First-principles data

Q: What does r2SCAN+rVV10 give for HfSb₂ (space group #140) (face: (1 1 0), rich: Sb)?
A: The minimum surface energy among (110) terminations at the Sb-rich end of the chemical potential range is 0.78 J m-2.